Computed values

gallium zinc oxide (amorphous, 1 Ga per 2 Zn), Zn atom (bonded to 4 O; 3.94 Å from the defect) at an O vacancy (charge 0; the missing O was bonded to 3 Ga and 1 Zn; nearest metals Ga at 1.6 Å, Ga at 1.7 Å, Ga at 2.1 Å, Zn at 2.4 Å and Ga at 3.1 Å) by r²SCAN (remark: such values missed their lab check; a learned potential made the glass) => ⁶⁷Zn NMR quadrupolar coupling parameter C_Q 23.1 MHz, electric field gradient asymmetry parameter 0.41